Simulation summary

hexagonal ScY2AlO6 in P-6m2; r2SCAN+rVV10; Debye temperature from elastic wave velocities 597.8 K
trigonal ordered Mg0.5Zn0.5O in P3m1, +1% uniaxial strain along [0001]; rigid-ion Morse (force field); atomic volume 12 A^3/atom
cubic Y2CaSe4 in Fd-3m; PBE; formation energy per atom -1.9 eV/atom
monoclinic ordered SnS1.5Se0.5 in Cm, at 3 GPa; r2SCAN+D3(BJ); lattice parameter a 23.66 Å; b-axis length 3.662 Å; lattice constant c 6.336 Å; volumetric mass density 5.179 g cm⁻³; mean nearest-neighbour (NN) spacing 2.574 Å; minimum first-shell distance around Se 2.660 Å
trigonal IrCo2 in P-3m1, at 20 GPa; PBEsol (remark: not the ground state); magnetic moment 1.0 μB per atom
EuRu2GaAs in I4mm, +1.5% biaxial strain in the (001) plane; MACE-MPA-0 (machine-learned potential); atomic volume 19 A^3/atom
tetragonal NiFeCo in I4mm; MACE-MPA-0 (machine-learned potential); lowest optical phonon frequency at Γ (imaginary shown as negative) 133.9 cm⁻¹
cubic BYNO (Ba2YNbO6) in Fm-3m, +0.75% biaxial strain in the (001) plane; r2SCAN (remark: doubtful); directional harmonic mean hole mass ⟨1/mh*⟩⁻¹ 1.463 m0
hexagonal PbGe in P63mc, +1.5% biaxial strain in the (11-20) plane; LDA; electronic DOS in a window of about ±0.2 eV centered on the Fermi energy 0.115 states/eV per atom; ΔE vs. the undeformed cell 4.082 meV/atom; direction-averaged in-plane stress σip (positive for tension) 1.441 GPa
rhombohedral Ta3Ti2V2C7 in R-3m, -1.5% biaxial strain in the (11-20) plane; PBEsol; lattice constant c 51.29 Å; volumetric mass density 9.946 g cm⁻³; mean nearest-neighbour (NN) spacing 2.112 Å; minimum first-shell distance around C 2.066 Å; first-shell C bond distance (max.) 2.189 Å; εzz (z normal to the (11-20) plane) 0.908 %
hexagonal Mg2PBr in P-6m2; PBEsol; atomic volume 24 A^3/atom
tetragonal B2SbN in P-4m2; r2SCAN; atomic volume 12 A^3/atom
rhombohedral TiNb5N6 in R32; r2SCAN; formation energy per atom -1.4 eV/atom
Ag2NiSn in P4/nmm; PBE; electronic DOS in a window of about ±0.2 eV centered on the Fermi energy 0.487 states/eV per atom
Hf2SnSe4Te2 in P3m1; r2SCAN+D3(BJ); formation energy per atom -1.0 eV/atom
ScGe2NbO6 in Amm2, -2% biaxial strain in the (001) plane; HSE06; calculated E_gap 4.0 eV